| crystal | symmetry | functional | result |
|---|---|---|---|
| In₆Y₅Sr | Immm, no. 71 | r²SCAN | unscreened plasma energy of free electrons 3.50 eV; lowest plasmon 12.15 eV; plasmonic quality −ε1/ε2 at 633 nm 0.03; sunlight absorbed by an opaque piece 41 %; daylight through a 10 nm film 17 %; width of hyperbolic range 0.00 eV |
| ordered ZnTe₀.₂₅Se₀.₇₅ | R3m, no. 160 | r2SCAN+rVV10 | hole mass (in the ab plane) 0.44 m_e |
| HfFeGa5 | P4/mmm | r²SCAN | resistivity times mean free path along worst axis 25.0 ×10⁻¹⁶ Ω m² |
| zinc aluminum telluride | Fd3̄m, no. 227 | r2SCAN+rVV10 | bulk modulus 58 GPa |
| Zn₂LiNa₃H₈ | P3̄m1, no. 164 | r²SCAN | mean Bader basin volume (Na) 9.7 Å³; mean Bader basin volume (Li) 3.6 Å³; mean Bader basin volume (Zn) 16.2 Å³; mean Bader basin volume (H) 11.7 Å³ |
| MoInPbF₆ | P3̄1c, no. 163 | r2SCAN+U shifted to the HSE06 gap | refractive index at long wavelengths 1.81; electronic permittivity 3.27; refractive index at 589 nm 1.88; birefringence at long wavelengths 0.026; birefringence at 589 nm 0.014; Abbe number 13 |
| V₂RbPS₁₀ | Pc, no. 7 | r2SCAN+rVV10 | energy above hull 0.0 meV/atom; cohesive energy 3.98 eV/atom; density 2.85 g/cm³ |
| ZnNaK₂B₅O₁₀ | C2/c, no. 15 | r2SCAN shifted to the HSE06 gap | refractive index at 589 nm (along a) 1.53; refractive index at 589 nm (along b) 1.54; refractive index at 589 nm (perpendicular to the ab plane) 1.55 |